DFT results

* InGaAlAs3 in P3m1, (11-20) surface, 4.1 Å film: DFT (PBEsol) ⟨dNN⟩ 2.443 Å, distance between the top and bottom atomic planes of the slab 2.852 Å, closest atom–atom distance 2.404 Å
* KAlTe2 in I4/mcm, (101) surface, 10.7 Å film: DFT (PBEsol) ⟨dNN⟩ 2.802 Å, distance between the top and bottom atomic planes of the slab 9.322 Å, closest atom–atom distance 2.469 Å
* Al2CuAg in P-6m2, (11-20) slab, 4.3 Å film: DFT (PBEsol) ⟨dNN⟩ 2.492 Å, distance between the top and bottom atomic planes of the slab 2.850 Å, closest atom–atom distance 2.374 Å
* Cu5Ni2 in R-3m, (11-20) slab, 6.3 Å film: DFT (PBE) ⟨dNN⟩ 2.450 Å, distance between the top and bottom atomic planes of the slab 4.997 Å, closest atom–atom distance 2.354 Å
* FeB-type TiSi in Pnma, (001) surface, 7.4 Å film: DFT-LDA ⟨dNN⟩ 2.422 Å, distance between the top and bottom atomic planes of the slab 6.509 Å, closest atom–atom distance 2.336 Å
* GaCu2BSe4 in I-4, (100) slab, 10.8 Å film: DFT (PBEsol) ⟨dNN⟩ 2.161 Å, distance between the top and bottom atomic planes of the slab 11.10 Å, closest atom–atom distance 1.937 Å
* TiWC in P3m1, (11-20) surface, 6.0 Å film: DFT (PBEsol) ⟨dNN⟩ 2.046 Å, distance between the top and bottom atomic planes of the slab 4.555 Å, closest atom–atom distance 1.988 Å
* 3R-MoSSe, two-dimensional structure, 1 layer: PBE+D3(BJ) ⟨dNN⟩ 2.447 Å, vertical height h between the lowest and highest atoms 3.245 Å, a-axis lattice constant 3.215 Å
* SnSSe in Cm, two-dimensional structure, 2 layers: PBE+D3(BJ) ⟨dNN⟩ 2.623 Å, vertical height h between the lowest and highest atoms 9.220 Å, average interlayer spacing 5.945 Å
* Pb, (001) film, about 7 Å thick, with Sb for the outermost Pb: DFT (PBEsol) ⟨dNN⟩ 3.362 Å, vertical height h between the lowest and highest atoms 4.568 Å, nearest-neighbour distance from a substitution site to the rest of the slab 3.362 Å
* CrB4 (chromium tetraboride) in Immm, (110) slab, 7.2 Å film: DFT-LDA (remark: doubtful) ⟨dNN⟩ 1.754 Å, distance between the top and bottom atomic planes of the slab 5.505 Å, closest atom–atom distance 1.628 Å
* FeCoNi in I4mm, (100) surface, 3.7 Å film: DFT (PBEsol) ⟨dNN⟩ 2.320 Å, distance between the top and bottom atomic planes of the slab 2.357 Å, closest atom–atom distance 2.198 Å